Crystal  Symmetry  System  Functional  Remark  Result
Sr2PtAu3  No. 166  -  r2SCAN meta-GGA  -  formation enthalpy -0.7 eV atom⁻¹
In2Al4P3As3  No. 156  +1% biaxial strain in the (0001) plane  DFT (PBEsol)  -  frequency of the lowest Γ-point optical mode (negative values denote imaginary frequencies) 35.40 cm⁻¹
Si5C  No. 156  at 4 GPa  HSE06 hybrid DFT  without LO-TO splitting  highest phonon wavenumber at q = 0 (without LO–TO splitting) 775 cm⁻¹
Pb2Sn3HgS6  Cm  -  DFT (PBEsol)  -  polycrystalline shear modulus in the Voigt-Reuss-Hill approximation 20.28 GPa; isotropic Young's modulus in the Voigt–Reuss–Hill (VRH) scheme 52.07 GPa; Hill-averaged Poisson ratio 0.284; longitudinal sound velocity vl (polycrystalline) 3.182 km s⁻¹; vt (polycrystal) 1.748 km s⁻¹; ΘD (elastic) 200.4 K
Co2Zn2Ge  No. 164  -  HISS  -  calculated electronic band gap 0.0 eV
AlTlSb2  I-42d  -  DFT (PBEsol)  without LO-TO splitting  highest phonon wavenumber at q = 0 (without LO–TO splitting) 304 cm⁻¹
InAl3P3Sb  Pmm2  -  DFT (PBEsol)  without LO-TO splitting  highest phonon wavenumber at q = 0 (without LO–TO splitting) 419 cm⁻¹
PbOsF6  No. 148  -  r2SCAN meta-GGA  doubtful: the run may have ended in a false, metastable or unconverged electronic or spin state  formation enthalpy -2.1 eV atom⁻¹